{"compound": "NbVC₂", "space_group": "P4/mmm, #123", "method": "PET-OMAD-S (machine-learned potential)", "G_VRH [GPa]": 155.6, "modulus of elasticity (Hill average) [GPa]": 393.4, "C11 [GPa]": 484.8, "C12 [GPa]": 220.5, "C13 [GPa]": 130.7, "C33 [GPa]": 571.0}
{"compound": "Ni₆FeV", "space_group": "Cmmm, #65", "method": "SevenNet-0 (machine-learned potential)", "G_VRH [GPa]": 58.83, "modulus of elasticity (Hill average) [GPa]": 157.7}
{"compound": "ordered Mg₀.₈Zn₀.₂O", "space_group": "I4/m, #87", "method": "PBE", "G_VRH [GPa]": 105.2, "modulus of elasticity (Hill average) [GPa]": 257.2, "C11 [GPa]": 275.3, "C12 [GPa]": 86.19, "C13 [GPa]": 101.9}
{"compound": "NiPdSi₂", "space_group": "P2₁/m, #11", "method": "PET-OMat-S (machine-learned potential)", "G_VRH [GPa]": 54.48, "modulus of elasticity (Hill average) [GPa]": 146.0}
{"compound": "InLiS₂", "space_group": "P3m1, #156", "method": "MACE-MPA-0 (machine-learned potential)", "G_VRH [GPa]": 14.98, "modulus of elasticity (Hill average) [GPa]": 39.23, "C11 [GPa]": 63.14, "C12 [GPa]": 33.84, "C13 [GPa]": 16.00, "C33 [GPa]": 55.17}
{"compound": "NbW3TiN5", "space_group": "P3m1", "method": "MACE-MPA-0 (machine-learned potential)", "G_VRH [GPa]": 181.5, "modulus of elasticity (Hill average) [GPa]": 474.2, "C11 [GPa]": 680.8, "C12 [GPa]": 297.4, "C13 [GPa]": 233.3, "C33 [GPa]": 791.0}
{"compound": "Mn₂LiSe₄", "space_group": "Fd3̄m, #227", "method": "SevenNet-0 (machine-learned potential)", "G_VRH [GPa]": 11.27, "modulus of elasticity (Hill average) [GPa]": 30.28, "C11 [GPa]": 43.99, "C12 [GPa]": 26.51, "C44 [GPa]": 13.35, "isotropic Poisson ratio (VRH)": 0.344}
{"compound": "fluorite-type BaBr₂", "method": "PBE", "G_VRH [GPa]": 9.12, "modulus of elasticity (Hill average) [GPa]": 24.33, "C11 [GPa]": 43.83, "C12 [GPa]": 14.62, "C44 [GPa]": 6.59}